DFT results

charge-compensated La/Ti co-doped polar orthorhombic HfO2 (Pca2_1) with La on 12.5% and Ti on 6.25% of cation sites and vacancies on 3.12% of O sites, fully relaxed, single Hf26La4Ti2O62 SQS
functional: HSE
remark: not checked against measurements; the polar phase is strongly distorted
mean optical permittivity: 4.40

tetragonal (P42/nmc) ZrO2 with Sn on 3.12% of the cation sites and uncompensated vacancies on 1.56% of the O sites, stress-free, one quasi-random Zr31SnO63 cell
functional: r2SCAN+rVV10
remark: not checked against measurements
mean optical permittivity: 5.18

monoclinic HfO2, space group P21/c, doped with magnesium (6.25% of cation sites) and containing 3.12% compensating oxygen vacancies, fully relaxed, single Hf30Mg2O62 SQS
functional: r2SCAN+rVV10
remark: not checked against measurements
mean optical permittivity: 4.44

monoclinic (P21/c) HfO2 with Sm on 6.25% of the cation sites and compensating vacancies on 1.56% of the O sites, stress-free, one quasi-random Hf30Sm2O63 cell
functional: GGA-PBEsol
remark: not checked against measurements
mean optical permittivity: 4.88

tetragonal (P42/nmc) Hf0.5Zr0.5O2 with Y on 6.25% of the cation sites and compensating vacancies on 1.56% of the O sites, clamped to the polar phase's (001) plane at +3% biaxial strain, in its own lowest orientation, one quasi-random Hf15Zr15Y2O63 cell
functional: r2SCAN+rVV10
remark: not checked against measurements; the tetragonal cell is distorted, and is tetragonal only on average
mean optical permittivity: 4.66

monoclinic P21/c HfO2 with Ce replacing 6.25% of the cations, the Ce filling neighbouring cation planes one after another, normal to the polar phase's c axis, Hf30Ce2O64 periodic cell, no epitaxial constraint, relaxed lattice
functional: HSE
remark: not checked against measurements
mean optical permittivity: 4.33

yttrium- and fluorine-doped tetragonal HfO2 (space group P42/nmc) with Y on 6.25% of the cation sites and F on 3.12% of the anion sites, fully relaxed, single Hf30Y2O62F2 SQS
functional: HSE
remark: not checked against measurements; the tetragonal cell is distorted, and is tetragonal only on average; the cell is held, and may deform if free
mean optical permittivity: 4.33

(Al,Si):HfO2, tetragonal P42/nmc, 6.25% Al plus 3.12% Si cation-site substitution with compensating vacancies on 1.56% of O sites, fully relaxed, single Hf29Al2SiO63 SQS
functional: GGA-PBEsol
remark: not checked against measurements; the tetragonal cell is distorted, and is tetragonal only on average
mean optical permittivity: 4.95

tetragonal (P42/nmc) Hf0.5Zr0.5O2:Ba with Ba at a cation-site fraction of 3.12% and compensating V_O at an O-site fraction of 1.56%, fully relaxed, single Zr16Hf15BaO63 SQS
functional: GGA-PBEsol
remark: not checked against measurements; the tetragonal cell is distorted, and is tetragonal only on average
mean optical permittivity: 5.35

Hf0.5Zr0.5O2 in the monoclinic P21/c phase with cation-site fractions of 3.12% Al and 3.12% Ga and a compensating O-site vacancy fraction of 1.56%, fully relaxed, single Hf15Zr15AlGaO63 SQS
functional: HSE
remark: not checked against measurements
mean optical permittivity: 4.31

vacancy-compensated N-doped HfO2 (monoclinic, P21/c) with 9.38% N on anion sites and 4.69% vacancies on O sites, Hf32O55N6 periodic cell, no epitaxial constraint, relaxed lattice
functional: HSE
remark: not checked against measurements
mean optical permittivity: 4.48

polar orthorhombic (Pca21) Hf0.5Zr0.5O2 with La on 12.5% of the cation sites and compensating vacancies on 3.12% of the O sites, stress-free, one quasi-random Hf14Zr14La4O62 cell
functional: HSE
remark: not checked against measurements; the polar phase is strongly distorted
mean optical permittivity: 4.46

tetragonal (P42/nmc) HfO2:Be with Be at a cation-site fraction of 6.25% and compensating V_O at an O-site fraction of 3.12%, fully relaxed, single Hf30Be2O62 SQS
functional: r2SCAN+rVV10
remark: not checked against measurements; the tetragonal cell is distorted, and is tetragonal only on average
mean optical permittivity: 4.59

(La,Al):ZrO2, tetragonal P42/nmc, 6.25% La plus 6.25% Al cation-site substitution with compensating vacancies on 3.12% of O sites, fully relaxed, single Zr28La2Al2O62 SQS
functional: LDA
remark: not checked against measurements; the tetragonal cell is distorted, and is tetragonal only on average
mean optical permittivity: 5.36

ZrO2 in the tetragonal P42/nmc phase with 3.12% strontium and 3.12% tungsten substitution on the cation sublattice, fully relaxed, single Zr30SrWO64 SQS
functional: GGA-PBEsol
remark: not checked against measurements
mean optical permittivity: 5.55

Pca2₁ ZrO2 with 6.25% Zn on cation sites, compensated by vacancies on 3.12% of O sites, fully relaxed, single Zr30Zn2O62 SQS
functional: HSE
remark: not checked against measurements
mean optical permittivity: 4.58

tetragonal (P42/nmc) ZrO2 with La on 12.5% of the cation sites and compensating vacancies on 3.12% of the O sites, clamped to the polar phase's (001) plane at 0% biaxial strain, in its own lowest orientation, one quasi-random Zr28La4O62 cell
functional: r2SCAN+rVV10
remark: not checked against measurements; the tetragonal cell is distorted, and is tetragonal only on average
mean optical permittivity: 4.99

(Gd,Ga):ZrO2, tetragonal P42/nmc, 3.12% Gd plus 3.12% Ga cation-site substitution with compensating vacancies on 1.56% of O sites, fully relaxed, single Zr30GdGaO63 SQS
functional: r2SCAN+rVV10
remark: not checked against measurements
mean optical permittivity: 5.03

monoclinic (P21/c) ZrO2 with N on 3.12% of the anion sites and H on 3.12% of the anion sites, stress-free, Zr32O60N2H2 cell
functional: HSE
remark: not checked against measurements
mean optical permittivity: 4.63

tetragonal (P42/nmc) Hf0.5Zr0.5O2 with Mg on 9.38% of the cation sites and compensating vacancies on 4.69% of the O sites, stress-free, one quasi-random Zr15Hf14Mg3O61 cell
functional: r²SCAN
remark: not checked against measurements; the tetragonal cell is distorted, and is tetragonal only on average
mean optical permittivity: 4.71

tetragonal (P42/nmc) HfO2 with B on 6.25% of the cation sites and compensating vacancies on 1.56% of the O sites, stress-free, one quasi-random Hf30B2O63 cell
functional: HSE
remark: not checked against measurements; the tetragonal cell is distorted, and is tetragonal only on average
mean optical permittivity: 4.29

tetragonal (P42/nmc) Hf0.5Zr0.5O2 with Nb on 6.25% of the cation sites and N on 3.12% of the anion sites, stress-free, one quasi-random Hf15Zr15Nb2O62N2 cell
functional: r2SCAN+rVV10
remark: not checked against measurements
mean optical permittivity: 5.10

polar orthorhombic (Pca21) Hf0.5Zr0.5O2 with Sn on 6.25% of the cation sites, stress-free, one quasi-random Hf15Zr15Sn2O64 cell
functional: r²SCAN
remark: not checked against measurements
mean optical permittivity: 4.85

polar orthorhombic (Pca21) ZrO2 with Ga on 6.25% of the cation sites and Ta on 6.25% of the cation sites, fully relaxed, single Zr28Ga2Ta2O64 SQS
functional: HSE
remark: not checked against measurements
mean optical permittivity: 4.68